DFT results

Calculations on Cu4LiAl (space group C2/m) with DFT (r2SCAN) yield an electronic DOS in a window of about ±0.2 eV centered on the Fermi energy of 0.285 states/eV per atom, a Voigt–Reuss–Hill shear modulus of 45.09 GPa, an isotropic Young's modulus in the Voigt–Reuss–Hill (VRH) scheme of 119.7 GPa, a Voigt-Reuss-Hill Poisson ratio ν_VRH of 0.327, a vL (polycrystal) of 5.148 km/s and a transverse elastic wave velocity in the polycrystal of 2.610 km/s.
With DFT (PBEsol), we obtain for Cd4HgO5 (space group No. 12) (+1.2% biaxial strain in the (001) plane) (remark: doubtful: the average over energy may be far from the value at the Fermi level itself, and can even change the other way) an electronic DOS in a window of about ±0.2 eV centered on the Fermi energy of 0.264 states/eV per atom.